bare wurtzite ZnO(10-10), surface Zn atom (bonded to 3 O, and to F of the adsorbate; level with the adsorbate-free surface's top heavy atom) beside the adsorbed product of the step WF6 → WF5* + F*, coverage 0.75 per nm²; r2SCAN+rVV10 (remark: the product may have lower forms); shortest Zn–O bond length 1.89 Å; distance from Zn to its farthest bonded O neighbor 2.05 Å; substrate–adsorbate bond distance d(Zn–F) 2.09 Å